First-principles data

Crystal & System & Theory & Remark & Result \\
\hline
hydroxylated α-cristobalite SiO₂(101) (single silanols, 4.9 OH/nm²) & C atom (in a molecule with no bond to the surface; bonded to 3 H and C; one of 2 alike) of intact adsorbed iPrOH, adsorbate coverage of 0.61 per nm² & r²SCAN+rVV10 & - & internuclear distance of the carbon-hydrogen bond 1.09 Å; interatomic distance between bonded C atoms 1.52 Å; height above the topmost non-hydrogen atom of the adsorbate-free surface 2.4 Å \\
hydroxylated (1̄11) face of monoclinic-phase HfO₂ bearing 2.3 terminal and 2.3 bridging OH groups per square nanometer & C atom (bonded to 3 H and Si; one of 3 alike) of intact adsorbed SiMe3Cl, adsorbate coverage of 0.76 per nm² & r²SCAN+rVV10 & at best metastable, as a reacted form is lower & internuclear distance of the carbon-hydrogen bond 1.09 Å; internuclear distance of the carbon-silicon bond 1.85 Å; height above the topmost non-hydrogen atom of the adsorbate-free surface 1.4 Å \\
clean Ru(0001) surface & C atom (bonded to 3 H and C) of intact adsorbed BuSH, adsorbate coverage of 0.99 per nm² & r²SCAN+rVV10 & at best metastable, as a reacted form is lower & internuclear distance of the carbon-hydrogen bond 1.09 Å; interatomic distance between bonded C atoms 1.52 Å; height above the topmost non-hydrogen atom of the adsorbate-free surface 4.1 Å \\
bare (0001) surface of α-Al₂O₃ & C atom (bonded to H and 2 C; one of 3 alike) of intact adsorbed pyridine, adsorbate coverage of 0.73 per nm² & r²SCAN+rVV10 & - & internuclear distance of the carbon-hydrogen bond 1.08 Å; length of the shortest carbon–carbon bond 1.38 Å; length of the longest carbon–carbon bond 1.39 Å; height above the topmost non-hydrogen atom of the adsorbate-free surface 4.4 Å \\
clean Mo(110) surface & C atom (in C5H5Co; bonded to H, 2 C and Co; one of 5 alike) of the adsorbed product of the step Co(C5H5)(CO)* → Co(C5H5)* + CO* (earlier: CoCp(CO)2 dissociates at its bond to CO), adsorbate coverage of 0.89 per nm² & r²SCAN+rVV10 & the product may have lower forms & internuclear distance of the carbon-hydrogen bond 1.08 Å; length of the shortest carbon–carbon bond 1.42 Å; length of the longest carbon–carbon bond 1.43 Å; internuclear distance of the carbon-cobalt bond 2.10 Å; height above the topmost non-hydrogen atom of the adsorbate-free surface 3.4 Å \\
pristine p(2×2)-reconstructed Si(100) with buckled dimers & C atom (bonded to H, O and 2 C) of intact adsorbed iPrOH, adsorbate coverage of 0.85 per nm² & r²SCAN+rVV10 & - & internuclear distance of the carbon-hydrogen bond 1.09 Å; internuclear distance of the carbon-oxygen bond 1.50 Å; interatomic distance between bonded C atoms 1.50 Å; height above the topmost non-hydrogen atom of the adsorbate-free surface 1.6 Å \\